Na$_2$Sr$_2$(O$_2$)$_3$ [No. 199] by DFT-HSE06 -> calculated least direct gap 5.20 eV
Mg$_3$Ge$_3$V$_2$O$_{12}$ [No. 15] by r2SCAN+U (remark: the magnetic order is undecided) -> largest atomic moment 1.54 μB, magnetisation 0.00 T, lead of parallel spins over the best other order -1 meV per magnetic atom
Ba$_3$La$_2$GeS$_4$(20$\bar{3}$) surface [No. 8] by DFT-r2SCAN (remark: may be polar) -> surface energy 0.48 J/m²
Sc$_5$Zr$_2$Ta$_3$Os$_{10}$(011) surface [No. 12] by DFT-r2SCAN -> surface energy 3.00 J/m²
Hf2Mo3C5 [P63/mmc] by DFT-r2SCAN -> bulk modulus 308 GPa
CoSn-type PtTl(10$\bar{1}$3) surface by r2SCAN+rVV10 -> work function 4.33 eV
Ce$_4$Bi$_2$O [No. 139] by r2SCAN+rVV10 (remark: the magnetic order is undecided) -> net moment 1.05 μB per atom
CsYIr$_4$Ge$_2$Si$_2$ [No. 123] by DFT-r2SCAN -> mean surface energy of the equilibrium shape 0.71 J/m², share of the equilibrium shape on its main form of face 62 %, flatness of the equilibrium shape 3.77, elongation of the equilibrium shape 1, sphericity of the equilibrium shape 0.71, formation energy of a 5 nm particle -0.621 eV per atom